Calculated properties

Compound, System, Theory, Remark, Reactant complex energy with respect to the isolated molecule and the empty glass [eV]
phosphorus-doped oxide (PSG) with 1 P per 8 Si (Si32P4O74 cell), "reaction P=O + HF → P(F)-OH of one molecule with one P=O bond, at one 1.46 Å bond picked as typical, with the attacked P bonded to 4 O, and the double bond's O to 1 P", r²SCAN on r²SCAN+rVV10 geometries, not checked against measurements; the glass is a bond-switching model, -0.49
OSG (SiCOH) with a Si-CH2-Si to Si-O-Si ratio of 1:3 (Si32C16O48H32 cell), "reaction Si-O + HBr → Si-Br + H-O of one molecule with one Si-O bond, at one 1.62 Å bond picked for a low product, with the attacked Si bonded to 4 O, and the leaving O to 2 Si at an angle of 131° to the bond", rev-vdW-DF2 on r²SCAN+rVV10 geometries, not checked against measurements; the glass is a bond-switching model, -0.43